{"formula": "amorphous form of InGaZnO4", "case": "O atom (bonded to 2 In, 1 Ga and 1 Zn; 3.40 Å from the defect) at an O vacancy (charge +2; the missing O was bonded to 2 Ga and 1 Zn; nearest metals Ga at 2.3 Å, Zn at 2.6 Å, Ga at 3.0 Å, Ga at 3.4 Å and Zn at 3.4 Å)", "xc": "r²SCAN", "remark": "not checked against measurements; a learned potential made the glass; without the cell's charged background, about 0.2 eV higher per unit of positive charge; with the core hole its sign may differ", "O 1s binding energy shift in the initial-state approximation, relative to the O mean in the pristine film [eV]": -0.22, "initial-state chemical shift of the O 1s XPS binding energy from the same atom's defect-free value [eV]": -0.29}